First-principles data

amorphous InGaZnO4 (cooled at 270 K/ps), O atom (bonded to 1 In, 1 Ga and 1 Zn at 1.88 to 2.07 Å), defect-free, quenched sample 2 by HSE06 on r2SCAN geometries (remark: such values missed their lab check; a learned potential made the glass) -> ¹⁷O C_Q 4.50 MHz